DFT results

Q: What does PBE0-D3(BJ)//ωB97X-D3(BJ) give for the gas-phase electron-impact dissociative ionization TiF3Cl + e⁻ → F⁺ + TiF2Cl + 2e⁻ (remark: not checked against measurements)?
A: The thermochemical onset at 0 K is 22.90 eV.

Q: What does ωB97M-V//ωB97X-D3(BJ) give for the gas-phase dissociative ionization e⁻ + NiF2 → NiF⁺ + F + 2 e⁻ (remark: not checked against measurements)?
A: The thermochemical onset at 0 K is 14.24 eV.

Q: What does B2GP-PLYP-D3(BJ)//ωB97X-D3(BJ) give for the gas-phase dissociative electron attachment e⁻ + CF2Cl → CFCl⁻ + F (remark: not checked against measurements)?
A: The thermochemical onset at 0 K is 2.91 eV.

Q: What does r2SCAN-D4//ωB97X-D3(BJ) give for the gas-phase dissociative ionization e⁻ + HfCp(OMe)2 → HfCp(OMe)⁺ + OCH3 + 2 e⁻ (remark: not checked against measurements)?
A: The thermochemical onset at 0 K is 10.81 eV.

Task: estimate the ωB97M-V//ωB97X-D3(BJ) result for the gas-phase dissociative ionization e⁻ + Zr(NH2)3(NMe2) → Zr(NH2)3⁺ + NMe2 + 2 e⁻ (remark: not checked against measurements).
Answer: thermochemical onset at 0 K 9.45 eV

Q: What does CCSD(T)//ωB97X-D3(BJ) give for the gas-phase dissociative electron attachment e⁻ + CHClBr2 → CHBr2⁻ + Cl (remark: not checked against measurements)?
A: The thermochemical onset at 0 K is 1.42 eV.

Task: estimate the CCSD(T)//ωB97X-D3(BJ) result for the gas-phase electron-impact dissociative ionization AlOBr + e⁻ → O⁺ + AlBr + 2e⁻ (remark: not checked against measurements).
Answer: thermochemical onset at 0 K 17.88 eV

Q: What does ωB97M-V//ωB97X-D3(BJ) give for the gas-phase dissociative ionization e⁻ + Fe(OH)(Me-amd) → Fe(Me-amd) + OH⁺ + 2 e⁻ (Me-amd: N,N'-dimethylacetamidinato) (remark: not checked against measurements; a ground state's spin is unsure)?
A: The thermochemical onset at 0 K is 17.81 eV.